Simulation summary

The (100) surface of MgZrN2 (Pnma) (9.6 Å film) was studied in optB86b-vdW, where its ionization energy equals 4.40 eV.
Within HSE12s, a (010)-oriented surface of Pb4SnSe4Te (Cm, no. 8) (film 8.7 angstroms in thickness) is found to have an ionization energy of 4.81 eV.